First-principles data

Within HSE06, Bi2SnZnCs4Te2 (Pccm, #49) is found to have a calculated band gap of 1.14 eV.

Within Boltzmann equation in r2SCAN+rVV10, Ga2MnGeN4 (I-42m, #121) (temperature: 300) is found to have a mean width of the phonons, as a share of their frequency, at 300 K by the Boltzmann equation in r2SCAN of 0.41 % and a share of the lattice thermal conductivity that is tunnelling between modes at 300 K by the Boltzmann equation in r2SCAN of 0.22 %.

Within r2SCAN+rVV10, Rh3Ti3Si2P (P-6, #174) is found to have a density of 7.11 g/cm³, a cohesive energy of 6.14 eV/atom and a states at Fermi level of 0.796 per eV per atom.

Within Boltzmann equation in PET-MAD, on a structure that the potential relaxed and DFT didn't, with Al's mass set to 69.7, ZnAlGeN3 (C2221) (temperature: 300, mass of: Al, mass: 69.7) is found to have a share of the lattice thermal conductivity that is tunnelling between modes at 300 K by the Boltzmann equation in a learned potential, with one element's mass changed of 0.37 %, a share of the heat-carrying phonons' scattering that is by four-phonon collisions at 300 K by the Boltzmann equation in a learned potential, with one element's mass changed of 2.7 %, a free path beyond which half of the heat is carried at 300 K by the Boltzmann equation in a learned potential, with one element's mass changed of 343.6 nm, a lattice thermal conductivity along a at 300 K by the Boltzmann equation in a learned potential, with one element's mass changed of 72.83 W/(m K), a lattice thermal conductivity along b at 300 K by the Boltzmann equation in a learned potential, with one element's mass changed of 81.69 W/(m K) and a lattice thermal conductivity along c at 300 K by the Boltzmann equation in a learned potential, with one element's mass changed of 85.79 W/(m K).